Q: What does HSE06, of the electrons alone, at long wavelengths give for BaTeO3 (P21/m)?
A: The birefringence is 0.139 and the refractive index is 1.857.